crystal	space group	system	method	remark	result
hexagonal Pt2Si (10-10)	-	d_slab = 22.5 Å	r2SCAN	-	average distance from each atom to its closest neighbor 2.401 Å; vertical distance between the film's topmost and bottommost nuclei 20.89 Å; smallest interatomic separation 2.299 Å
GaAlAsSb	Cm	(010) surface, 8.4 Å film	PBE	-	average distance from each atom to its closest neighbor 2.519 Å; vertical distance between the film's topmost and bottommost nuclei 7.210 Å; smallest interatomic separation 2.436 Å
intermetallic SrLaBi (100)	I4/mmm	d_slab = 9.8 Å	PBE	-	average distance from each atom to its closest neighbor 3.363 Å; vertical distance between the film's topmost and bottommost nuclei 7.534 Å; smallest interatomic separation 3.217 Å
intermetallic Fe2CoAl (110)	P4/mmm	d_slab = 3.8 Å	PBEsol	-	average distance from each atom to its closest neighbor 2.356 Å; vertical distance between the film's topmost and bottommost nuclei 2.388 Å; smallest interatomic separation 2.296 Å
BP (11-20)	R-3m	d_slab = 9.7 Å	PBE	-	average distance from each atom to its closest neighbor 1.825 Å; vertical distance between the film's topmost and bottommost nuclei 8.402 Å; smallest interatomic separation 1.656 Å
intermetallic AlCu (110)	P4/mmm	d_slab = 7.9 Å	PBEsol	-	average distance from each atom to its closest neighbor 2.555 Å; vertical distance between the film's topmost and bottommost nuclei 6.133 Å; smallest interatomic separation 2.517 Å
omega-phase Ti (11-20)	-	d_slab = 11.3 Å	PBEsol	-	average distance from each atom to its closest neighbor 2.635 Å; vertical distance between the film's topmost and bottommost nuclei 8.946 Å; smallest interatomic separation 2.550 Å
ordered MoSe1.25S0.75	Cm	freestanding sheet, 2-layer	r2SCAN+D3(BJ)	-	average distance from each atom to its closest neighbor 2.452 Å; thickness d from the bottommost to the topmost atom 9.854 Å; average layer spacing d_avg 6.444 Å
Hf2TiN3	P-3m1	(10-10) surface, 10.9 Å film	PBE	-	average distance from each atom to its closest neighbor 2.112 Å; vertical distance between the film's topmost and bottommost nuclei 9.752 Å; smallest interatomic separation 1.923 Å
half-Heusler MnPtSb (110)	-	d_slab = 11.0 Å	PBE	-	average distance from each atom to its closest neighbor 2.641 Å; vertical distance between the film's topmost and bottommost nuclei 9.195 Å; smallest interatomic separation 2.536 Å
AlB3N2P2 (010)	Cm	d_slab = 6.1 Å	r2SCAN	-	average distance from each atom to its closest neighbor 1.648 Å; vertical distance between the film's topmost and bottommost nuclei 5.448 Å; smallest interatomic separation 1.437 Å
chromium nitride CrN	P-6m2	(11-20)-oriented surface, d_slab = 6.6 Å	PBEsol	doubtful	average distance from each atom to its closest neighbor 1.935 Å; vertical distance between the film's topmost and bottommost nuclei 5.225 Å; smallest interatomic separation 1.871 Å
HfSeTe	P3m1	freestanding sheet, 3-layer	PBE+D3(BJ)	-	average distance from each atom to its closest neighbor 2.734 Å; thickness d from the bottommost to the topmost atom 16.14 Å; average layer spacing d_avg 6.381 Å
Ta3CN2 (010)	Amm2	d_slab = 9.0 Å	PBEsol	-	average distance from each atom to its closest neighbor 2.037 Å; vertical distance between the film's topmost and bottommost nuclei 8.074 Å; smallest interatomic separation 1.964 Å
calcium cadmium arsenide CaCd2As2	P-3m1	(11-20)-oriented surface, d_slab = 6.6 Å	PBEsol	-	average distance from each atom to its closest neighbor 2.718 Å; vertical distance between the film's topmost and bottommost nuclei 4.772 Å; smallest interatomic separation 2.658 Å
intermetallic Ni2Cu5 (001)	C2/m	d_slab = 14.9 Å	r2SCAN	-	average distance from each atom to its closest neighbor 2.467 Å; vertical distance between the film's topmost and bottommost nuclei 13.74 Å; smallest interatomic separation 2.440 Å